DFT results

GaBiO2S (#99), As on the S site, on 1 of 6 sublattice sites
functional: WC
net spin moment of the cell: 1 μB
largest spin moment on one atom: 0.533 μB

Al2GaInP4 (#82), neutral vacant P site, 32-atom simulation cell
functional: PBEsol
remark: doubtful
net spin moment of the cell: 0.333 μB
largest spin moment on one atom: 0.042 μB

Zn8S3Se3Te2 (#156), neutral vacant Zn site (site 4 of 8), 48-atom simulation cell
functional: RS-DDH
remark: doubtful
net spin moment of the cell: 0.000 μB

AlCuNi2 (#166), Si on the Al site, dopant: Si, 25%
functional: r²SCAN
remark: doubtful
net spin moment of the cell: 2.658 μB

Al5GaN4P2 (#8), neutral Al antisite on the P site (site 2 of 2), 24-atom simulation cell
functional: r²SCAN
remark: doubtful
net spin moment of the cell: 0.375 μB
largest spin moment on one atom: 0.063 μB

GeSiO4 (#47), neutral vacant Si site (site 2 of 2), 48-atom simulation cell
functional: SCAN
net spin moment of the cell: 3.933 μB
largest spin moment on one atom: 0.339 μB

scheelite-type LaAsO4, Sn on the As site, on 1 of 4 sublattice sites
functional: PBEsol
net spin moment of the cell: 1 μB
largest spin moment on one atom: 0.111 μB

H4CoO2Br2 (#12), I on the Br site, on 1 of 6 sublattice sites
functional: LDA+U
net spin moment of the cell: 9 μB
largest spin moment on one atom: 2.569 μB

USb2 (#129), P on the Sb site (5-fold site), on 1 of 16 sublattice sites
functional: TASK
remark: doubtful: the result may have an error that comes from the set-up or the analysis
net spin moment of the cell: 0.144 μB

quartz-type GeO2, Cd on the Ge site, on 1 of 9 sublattice sites
functional: r²SCAN
net spin moment of the cell: 2 μB
largest spin moment on one atom: 0.716 μB

Ga2Te5 (#87), Ta on the Ga site, on 1 of 8 sublattice sites
functional: PBEsol+SOC
remark: doubtful: the moment doesn't fit the electron count, so bands are partly filled on this k-mesh
net spin moment of the cell: 1.808 μB
largest spin moment on one atom: 0.904 μB
largest orbital moment on one atom, in size: 0.216 μB

Rb2K4SbBi (#187), Sr on the Rb site (next to 3 Bi and 6 K), dopant: Sr, 25%
functional: LDA
remark: doubtful
net spin moment of the cell: 0.000 μB
largest spin moment on one atom: 0.000 μB

MgCrO4 (C2/m), P substituting for O (site 3 of 5), 1 in 32
functional: LDA
net spin moment of the cell: 2.988 μB
largest spin moment on one atom: 0.880 μB

Cr2NbBa3O9 (#164), neutral Nb antisite on the Cr site, 30-atom simulation cell
functional: HSE06
net spin moment of the cell: 3 μB
largest spin moment on one atom: 2.538 μB

KTlS3 (Cc), N substituting for S (next to 2 S), 1 in 18
functional: LDA
net spin moment of the cell: 1 μB
largest spin moment on one atom: 0.315 μB

stibnite Sb2S3, Ni on the Sb site (5-fold site), on 1 of 16 sublattice sites
functional: r2SCAN+rVV10
net spin moment of the cell: 1 μB
largest spin moment on one atom: 0.712 μB